First-principles data

Task: estimate the DFT-r2SCAN result for Sr2HfZrS6 (P21/c).
Answer: formation energy -2.09 eV atom⁻¹

Task: estimate the DFT-r2SCAN result for a (110)-oriented surface of CsCl-type lithium auride (slab: large).
Answer: hydrogen adsorption energy calculated with the r²SCAN functional -0.06 eV, sulfur adsorption energy calculated with the r²SCAN functional -1.24 eV and difference in adsorption energies (H minus S) at the r²SCAN level 1.17 eV

Q: What does DFT-r2SCAN give for Mn11Fe2Co25 (P-1)?
A: The formation energy is -0.09 eV atom⁻¹.

Q: What does DFT-r2SCAN give for Rb12BaY13SbS25 (R3)?
A: The theoretical density is 3.74 g/cm^3, the energy relative to competing phases is 24 meV/atom and the atomization energy per atom is 4.82 eV atom⁻¹.

Q: What does DFT-HSE06 give for Cs3Y2I9 (R-3c)?
A: The calculated electronic band gap is 3.91 eV.

Q: What does PBEsol+U+V (U and V by linear response) give for CaLa2Co2Si3O12 (I4_1/acd) (element: Co)?
A: The highest PBEsol+U+V on-site magnetic moment is 2.65 Bohr magnetons.

Task: estimate the DFT-HSE06 result for Al2Cr4O9 (P-3c1).
Answer: calculated electronic band gap 4.78 eV

Q: What does DFT-r2SCAN give for Bi3Ir3O11 (Pn-3)?
A: The G is 60 GPa and the elastic modulus (E) is 159 GPa.

Q: What does r2SCAN+U give for NiSc2HfO6 (R3) (remark: the magnetic order is undecided)?
A: The total magnetic moment per atom is 0.20 Bohr magnetons per atom.

Task: estimate the the study of adsorption in HSE06+D4 (starting from r2SCAN's structures) result for the (110) surface of Ti5Cu4 (I4/mmm).
Answer: Cl* adsorption energy ΔE_ads (hybrid DFT, HSE06+D4) -3.18 eV

Task: estimate the DFT-r2SCAN result for ErMo15C8 (Cm).
Answer: formation energy -0.13 eV atom⁻¹

Task: estimate the DFT-r2SCAN result for ScAsSe (P4/nmm).
Answer: total magnetic moment per atom 0.00 Bohr magnetons per atom